crystal	system	functional	remark	initial-state O 1s core-level binding energy shift relative to the pristine crystal for an atom 1.3 Å from the defect center [eV]	initial-state O 1s core-level binding energy shift relative to the pristine crystal for an atom 2.2 Å from the defect center [eV]	initial-state chemical shift of the O 1s binding energy with respect to the defect-free host, averaged over 2 atoms located 2.7 Å from the center of the defect [eV]	initial-state chemical shift of the O 1s binding energy with respect to the defect-free host, averaged over 2 atoms located 3.3 Å from the center of the defect [eV]	initial-state O 1s core-level binding energy shift relative to the pristine crystal for an atom 3.5 Å from the defect center [eV]	initial-state O 1s core-level binding energy shift relative to the pristine crystal for an atom 4.5 Å from the defect center [eV]
zinc oxide	Na_{Zn}-In_{Zn} associate, net charge 0 e	r2SCAN	such values missed their lab check	-0.18	-0.62	0.48	-0.92	0.43	0.00